Simulation summary

A neutral vacancy on the silicon sublattice (site 2 of 2) in tetragonal NpSi₃ (P4/mmm) (32-atom cell, Si-rich) was studied in GGA-PBEsol, where its formation energy equals 2.00 eV. A neutral vacancy on the nitrogen sublattice in tetragonal ZnTiSc₂N (P4/mmm) (30-atom cell, from the pure elements) was studied in HSE (remark: doubtful: it includes the strain energy of another functional's geometry), where its formation energy equals 5.19 eV. Neutral antisite zinc on the titanium sublattice (site 2 of 2) in hexagonal InZnTi₄O₂ (P6̄m2) (32-atom cell, from the pure elements) was studied in GGA-PBEsol, where its formation energy equals 1.19 eV. A neutral vacancy on the bismuth sublattice in cubic BiInAg (F4̄3m) (24-atom cell, from the pure elements) was studied in GGA-PBEsol, where its formation energy equals 0.67 eV. Within DFT-LDA, neutral antisite copper on the magnesium sublattice (12-fold site) in tetragonal CuScMg₂ (P4mm) (32-atom cell, from the pure elements) (remark: doubtful: it includes the strain energy of another functional's geometry) is found to have a formation energy of 0.57 eV. Within r2SCAN+SOC, a neutral vacancy on the silicon sublattice (4-fold site) in tetragonal InPt₄La₂Si₃ (P4̄m2) (30-atom cell, from the pure elements) (remark: doubtful: it includes the strain energy of another functional's geometry) is found to have a formation energy of 1.45 eV. Within r²SCAN, a neutral vacancy on the gallium sublattice in trigonal Al₃Ga₂PdMg₃ (P31m) (27-atom cell, from the pure elements) is found to have a formation energy of 1.31 eV. Within MACE-MPA-0 (machine-learned potential), neutral antisite aluminum on the palladium sublattice in hexagonal Al₃PdTa₂ (P6₃/mmc) (36-atom cell, from the pure elements) is found to have a formation energy of 1.29 eV. Within MS0, a neutral vacancy on the oxygen sublattice (next to 2 Ru) in orthorhombic WRuO₅ (Pmma) (28-atom cell, from the pure elements) (remark: doubtful: it includes the strain energy of another functional's geometry) is found to have a formation energy of 3.75 eV. Within GGA-PBEsol, neutral antisite cobalt on the titanium sublattice in cubic Al₁₆Co₇Ti₆ (Fm3̄m) (29-atom cell, from the pure elements) is found to have a formation energy of 0.28 eV. Within HSE, a neutral vacancy on the strontium sublattice (site 2 of 2) in trigonal Cu₄Sr₃As₄ (P3̄m1) (33-atom cell, from the pure elements) (remark: doubtful: it includes the strain energy of another functional's geometry) is found to have a formation energy of 4.12 eV. Neutral antisite rhodium on the platinum sublattice (next to 4 Pt and 8 Rh) in monoclinic Pt₅Rh₃ (C2) (32-atom cell, Pt-rich) was studied in r2SCAN+SOC (remark: doubtful: it includes the strain energy of another functional's geometry), where its formation energy equals 0.07 eV. A neutral vacancy on the carbon sublattice (next to 3 Cr and 3 Ti) in rhombohedral CrV₂Ti₂C₅ (R3m) (40-atom cell, from the pure elements) was studied in MACE-MPA-0 (machine-learned potential), where its formation energy equals -0.48 eV. A neutral Mo interstitial in WMoS3Te (R3m) (24-atom cell, from the pure elements) was studied in rVV10, where its formation energy equals 3.55 eV. Within r²SCAN, a neutral vacancy on the silver sublattice in rhombohedral Ag₃PO₄ (R3c) (32-atom cell, from the pure elements) is found to have a formation energy of 0.81 eV. Within PET-OMAD-S (machine-learned potential), a neutral vacancy on the arsenic sublattice in rhombohedral Y₈SbAs₃Te₄ (R3̄m) (32-atom cell, from the pure elements) is found to have a formation energy of 4.18 eV.